Computed values

Task: estimate the r2SCAN molecular dynamics result for the recoil ejection of AlCl from the surface of initially clean Al(111) with 10.9 Cl atoms added per nm² (kick along the outward normal to the group fragment of 1 Al and 1 Cl as a whole with ligands that it shared with its neighbours, which has 7 Al-Al and 1 Cl-Al bonds to the surface and whose Al lies 5.66 Å below the highest atom, 0.83 nm² cell at 0 K, one trajectory after a recoil of 3.125 eV).
Answer: rise of the fragment of 1 Al and 1 Cl (at 17.06 fs) 0.51 Å, rise of the fragment of 1 Al and 1 Cl (at 36.17 fs) 1.03 Å, rise of the fragment of 1 Al and 1 Cl (at 57.13 fs) 1.52 Å, rise of the fragment of 1 Al and 1 Cl (at 81.34 fs) 2.03 Å, rise of the fragment of 1 Al and 1 Cl (at 111.74 fs) 2.56 Å and rise of the fragment of 1 Al and 1 Cl (at 145.71 fs) 3.02 Å